r2SCAN gives an O atom (bonded to 1 In, 1 Ga and 1 Zn; to 2 In, 1 Ga and 1 Zn without the defect; 3.02 Å from the defect) at an O vacancy holding one H (charge +1; as H on metal; the missing O was bonded to 1 In and 3 Zn; nearest metals Zn at 1.9 Å, Zn at 2.3 Å, In at 2.6 Å, Zn at 2.9 Å and Ga at 3.2 Å) in melt-quenched amorphous InGaZnO4 (quench rate 270 K/ps) (remark: not checked against measurements; a learned potential made the glass; includes a lasting rearrangement of the glass; without the cell's charged background, about 0.2 eV higher per unit of positive charge; with the core hole its sign may differ) an initial-state O 1s binding-energy shift (relative to its element's mean in the defect-free film) of -0.04 eV and an initial-state O 1s binding-energy shift (relative to the same atom without the defect) of -0.19 eV.